hexagonal LaTeF in P6₃mc, hexagonal by GGA-PBEsol (remark: doubtful) → electron band mass 1.34 mₑ
InS (indium(II) sulfide), 2D form, two layers, turned 180°, S over a hollow by SevenNet-l3i5+D3(BJ) (machine-learned potential) → interlayer binding energy of the bilayer 0.252 J/m2